compound & space group & theory & result \\
\hline
RhPbKCl6 & P-31c & r2SCAN+rVV10 & average Bader volume of K 21.3 Å³; average Bader volume of Pb 25.5 Å³; average Bader volume of Rh 13.2 Å³; average Bader volume of Cl 31.8 Å³ \\
ZrScSe2 & Imm2 & r²SCAN & average Bader volume of Sc 12.0 Å³; average Bader volume of Zr 17.6 Å³; average Bader volume of Se 25.9 Å³ \\
Nb5Ta8 & P-1 & r²SCAN & average Bader volume of Ta 18.6 Å³; average Bader volume of Nb 17.1 Å³ \\
Ga6Ba5 & P6_3/mcm & r²SCAN & average Bader volume of Ba 36.1 Å³; average Bader volume of Ga 32.5 Å³ \\
Ni9SnSb2 & P4/mmm & r²SCAN & average Bader volume of Ni 11.5 Å³; average Bader volume of Sn 14.9 Å³; average Bader volume of Sb 16.1 Å³ \\
PaCuCsTe3 & Cmcm & r2SCAN+rVV10 & average Bader volume of Cs 38.6 Å³; average Bader volume of Cu 16.6 Å³; average Bader volume of Pa 22.8 Å³; average Bader volume of Te 44.3 Å³ \\
CuLa2Sb4 & P-4m2 & r2SCAN+rVV10 & average Bader volume of La 22.8 Å³; average Bader volume of Cu 15.5 Å³; average Bader volume of Sb 33.0 Å³ \\
La2B3C2 & Cmmm & r²SCAN & average Bader volume of La 20.6 Å³; average Bader volume of B 7.9 Å³; average Bader volume of C 16.8 Å³ \\